{"compound": "Si/Ti-terminated Ti₅Si₃(0001) with N at the transition state for inward diffusion", "system": "the most weakly bound atom of an adsorbed layer of 10.4 N atoms/nm² (5 per cell), with the others left on the surface, between its most stable site on the surface and that up to 2.15 Å deep", "method": "rev-vdW-DF2", "remark": "the highest saddle may be that of a move along the surface; rough, as the saddle is mainly a motion of other atoms", "lower frequency of the two N modes orthogonal to the reaction coordinate in a rigid host [1/cm]": 509, "vibrational wavenumber of N in the frozen host (upper of two modes normal to the path) [1/cm]": 815}